Computed values

| Compound | Symmetry | Case | Theory | Remark | Result |
|---|---|---|---|---|---|
| CuPt-ordered Ga2PAs | R3m | neutral P vacancy, 28-atom cell | GGA-PBE | - | average outward displacement of the defect's nearest neighbors -0.167 Å; largest host-atom relaxation distance 0.663 Å |
| lutetium scandium nitride LuSc3N4 | No. 166 | substitutional calcium impurity at the scandium site (CaSc) (site 1 of 2), sublattice concentration 1/12 | GGA-PBEsol | - | calculated highest occupied to lowest unoccupied eigenvalue gap 0.000 eV |
| Ge3STe2 | No. 8 | (0 1 0) facet, film 6.1 angstroms in thickness | GGA-PBEsol | - | electron affinity χ 4.29 eV |
| In2TeSe | No. 123 | (1 1 0) facet, film 15.3 angstroms in thickness | AM05 | doubtful: it includes the strain energy of another functional's geometry | specific surface energy 0.25 J/m^2 |
| gallium telluride GaTe | - | sheet | r2SCAN meta-GGA | - | mean in-plane stiffness (2D Young's modulus) 63.45 N/m |
| Si3AsP2 | - | sheet | PBE+D3(BJ) | - | electron affinity χ 3.93 eV |
| WC-type WN | - | (11-20) facet, film 14.3 angstroms in thickness | WC | - | N(E) within ~0.2 eV of EF 0.518 states/eV per atom |
| Ru-Ni-Pt-Al compound Ru3NiPt2Al6 | No. 65 | (0 1 0) facet, film 19.2 angstroms in thickness | MACE-MPA-0 (machine-learned potential) | - | specific surface energy 1.64 J/m^2 |
| In4Se3S | No. 6 | - | r2SCAN+D3(BJ) | - | unit-cell edge length a 6.901 Å; b-axis lattice constant 3.986 Å; c lattice constant 8.684 Å; ρ 5.249 g cm⁻³; ⟨dNN⟩ 2.600 Å; conventional unit-cell parameter β 105.3 deg |
| molybdenum telluride MoTe2 | No. 11 | neutral interstitial hydrogen (H_i), supercell of 24 atoms | r2SCAN+D3(BJ) | - | largest host-atom relaxation distance 0.116 Å |
| Ni-Mn-Fe compound Ni2MnFe | No. 123 | (1 1 0) facet, film 7.4 angstroms in thickness | WC | - | N(E) within ~0.2 eV of EF 0.909 states/eV per atom; spin polarization ratio near the Fermi energy -45.80 %; largest single-site spin moment (m_max) 3.851 μ_B |
| SiP2 | Pbam | neutral Si vacancy (site 1 of 2), 48-atom cell | PBE+D3(BJ) | doubtful: the moment doesn't fit the electron count, so bands are partly filled on this k-mesh | total spin moment per cell 0.669 μ_B; largest single-site spin moment (m_max) 0.096 μ_B |